At the HSEsol level, a (110) film of PtNiAl2 (about 8 Å thick, with Ti for the outermost Al) shows a calculated bandgap energy of 0.0 eV.
In the lab, GaP0.2As0.8 (alloy, F-43m) shows a band gap of 1.65 eV (300 K, direct, electroreflectance). According to HSE06 hybrid DFT, Ga5PAs4 in I-4m2 has a calculated bandgap energy of 1.5 eV.